Computed values

V2Ba3S8 [R-3m, rhombohedral] was studied in r2SCAN+rVV10, where its shear modulus of elasticity equals 19.5 GPa, its E-modulus equals 51.0 GPa, its Poisson coefficient equals 0.31, its crystallographic density D_x equals 3.82 g cm⁻³, its bulk modulus equals 43.9 GPa and its universal anisotropy index (5G_V/G_R + K_V/K_R − 6) equals 0.36.

Within r2SCAN, Mg2In3Sn2 [P-1] is found to have a shear modulus of elasticity of 8.1 GPa, an E-modulus of 22.9 GPa, a Poisson coefficient of 0.42, a crystallographic density D_x of 6.03 g cm⁻³, a bulk modulus of 45.9 GPa and a universal anisotropy index (5G_V/G_R + K_V/K_R − 6) of 0.58.

InPd9Fe2 [P4/mmm, tetragonal] was studied in r2SCAN, where its shear modulus of elasticity equals 59.8 GPa, its E-modulus equals 161 GPa, its Poisson coefficient equals 0.35, its crystallographic density D_x equals 11 g cm⁻³, its bulk modulus equals 176 GPa and its universal anisotropy index (5G_V/G_R + K_V/K_R − 6) equals 0.89.

Within r2SCAN, Zn3RhCa2 [P6_3/mmc, hexagonal] is found to have a shear modulus of elasticity of 31.3 GPa, an E-modulus of 81.5 GPa, a Poisson coefficient of 0.30, a crystallographic density D_x of 5.62 g cm⁻³, a bulk modulus of 67.8 GPa and a universal anisotropy index (5G_V/G_R + K_V/K_R − 6) of 0.22.

Within r2SCAN, Mg3Zn8Ga [R3m] is found to have a shear modulus of elasticity of 21.7 GPa, an E-modulus of 59.3 GPa, a Poisson coefficient of 0.36, a crystallographic density D_x of 5.74 g cm⁻³, a bulk modulus of 72.6 GPa and a universal anisotropy index (5G_V/G_R + K_V/K_R − 6) of 1.2.

TlV3O12Se2 [P6_3, hexagonal] was studied in r2SCAN, where its shear modulus of elasticity equals 21.1 GPa, its E-modulus equals 52.6 GPa, its Poisson coefficient equals 0.25, its crystallographic density D_x equals 4.64 g cm⁻³, its bulk modulus equals 27.9 GPa and its universal anisotropy index (5G_V/G_R + K_V/K_R − 6) equals 1.1.

NbPdGe [Pnma] was studied in r2SCAN, where its shear modulus of elasticity equals 65.8 GPa, its E-modulus equals 177 GPa, its Poisson coefficient equals 0.34, its crystallographic density D_x equals 9.49 g cm⁻³, its bulk modulus equals 187 GPa and its universal anisotropy index (5G_V/G_R + K_V/K_R − 6) equals 1.0.

Within r2SCAN, NbNi12Al3 [P4/mmm] is found to have a shear modulus of elasticity of 105 GPa, an E-modulus of 269 GPa, a Poisson coefficient of 0.29, a crystallographic density D_x of 8.12 g cm⁻³, a bulk modulus of 209 GPa and a universal anisotropy index (5G_V/G_R + K_V/K_R − 6) of 0.88.

Within r2SCAN+rVV10, Y6NiBi2 [P-62m] is found to have a shear modulus of elasticity of 37.3 GPa, an E-modulus of 93.4 GPa, a Poisson coefficient of 0.25, a crystallographic density D_x of 6.73 g cm⁻³, a bulk modulus of 62.2 GPa and a universal anisotropy index (5G_V/G_R + K_V/K_R − 6) of 0.15.

Within r2SCAN, In2Mg6Sr [P4/mmm, tetragonal] is found to have a shear modulus of elasticity of 21.6 GPa, an E-modulus of 54.5 GPa, a Poisson coefficient of 0.26, a crystallographic density D_x of 3.31 g cm⁻³, a bulk modulus of 38.6 GPa and a universal anisotropy index (5G_V/G_R + K_V/K_R − 6) of 1.1.

V3Fe4Zn [R-3m] was studied in r2SCAN, where its shear modulus of elasticity equals 77.5 GPa, its E-modulus equals 193 GPa, its Poisson coefficient equals 0.25, its crystallographic density D_x equals 7.27 g cm⁻³, its bulk modulus equals 128 GPa and its universal anisotropy index (5G_V/G_R + K_V/K_R − 6) equals 0.55.

Within r2SCAN, Pd3LaB [P4mm, tetragonal] is found to have a shear modulus of elasticity of 42.8 GPa, an E-modulus of 117 GPa, a Poisson coefficient of 0.36, a crystallographic density D_x of 9.37 g cm⁻³, a bulk modulus of 142 GPa and a universal anisotropy index (5G_V/G_R + K_V/K_R − 6) of 0.22.

TiPt5Sb [P4/mmm] was studied in r2SCAN, where its shear modulus of elasticity equals 59.1 GPa, its E-modulus equals 161 GPa, its Poisson coefficient equals 0.36, its crystallographic density D_x equals 16 g cm⁻³, its bulk modulus equals 199 GPa and its universal anisotropy index (5G_V/G_R + K_V/K_R − 6) equals 0.86.

MgIr4Al3 [P4/mmm] was studied in r2SCAN, where its shear modulus of elasticity equals 137 GPa, its E-modulus equals 343 GPa, its Poisson coefficient equals 0.25, its crystallographic density D_x equals 13.3 g cm⁻³, its bulk modulus equals 229 GPa and its universal anisotropy index (5G_V/G_R + K_V/K_R − 6) equals 0.00.

Within r2SCAN, Ni5RhZn6 [Cmmm] is found to have a shear modulus of elasticity of 45.7 GPa, an E-modulus of 126 GPa, a Poisson coefficient of 0.38, a crystallographic density D_x of 9.19 g cm⁻³, a bulk modulus of 173 GPa and a universal anisotropy index (5G_V/G_R + K_V/K_R − 6) of 23.

HfZrZn2Ga2 [P-3m1] was studied in r2SCAN, where its shear modulus of elasticity equals 85.9 GPa, its E-modulus equals 210 GPa, its Poisson coefficient equals 0.22, its crystallographic density D_x equals 8.89 g cm⁻³, its bulk modulus equals 124 GPa and its universal anisotropy index (5G_V/G_R + K_V/K_R − 6) equals 0.34.